Compound, Case, Functional, Remark, Result
baddeleyite-type HfO2, "H(i)-Ti(Hf) associate, spin state with total moment 0 μB for defect charge -1 and 1 μB for defect charge -2, metastable form of the defect at charge -1", DD-r2SCAN, "one charge is never the lowest (negative U); the pair isn't bound at some charges; the host also self-traps holes; such barriers missed their lab check, and real ones can be far lower", hole capture barrier from Marcus theory (initial charge state -2) 2.20 eV
GaAs, "v(As)-S(As) associate, total magnetization (μB): 1 for q = +1, 0 for q = 0", r2SCAN, "one charge is never the lowest (negative U); other motions may carry the capture; one vibration describes it poorly; from an extrapolated curve; such barriers missed their lab check, and real ones can be far lower", "E_b (Marcus), electron capture, q = +1 0.15 eV"
Si, "As(Si)-As(Si) associate, total magnetization (μB): 0 for q = +2, 1 for q = +1", HISS, "the pair isn't bound at some charges; such barriers missed their lab check, and real ones can be far lower", "E_b (Marcus), electron capture, q = +2 0.16 eV; hole capture barrier E_b (classical, CCD, initial charge state q = +1) 0.19 eV; hole capture barrier from Marcus theory (initial charge state +1) 0.23 eV"
α-quartz SiO2, "H(i)-v(O) associate, total magnetization (μB): 0 for q = +1, 1 for q = 0", DD-r2SCAN, "one charge is never the lowest (negative U); other motions may carry the capture; one vibration describes it poorly; from an extrapolated curve; such barriers missed their lab check, and real ones can be far lower", hole capture barrier from Marcus theory (initial charge state 0) 0.69 eV